First-principles data

According to DFT (r2SCAN), YPt5Si in P4/mmm has a magnetic moment per atom of 0.00 μB/atom.

At the DFT (r2SCAN) level, Ag32HfY31 in Im-3m, no. 229 shows a magnetic moment per atom of 0.00 μB/atom.

According to DFT (r2SCAN), Cs2Li2P2Se6 in P2_1/c, no. 14 has a magnetic moment per atom of 0.00 μB/atom.

At the r2SCANh level, Al8Cu16In7S16SbSe16 in P1, no. 1 shows a magnetic moment per atom of 0.00 μB/atom.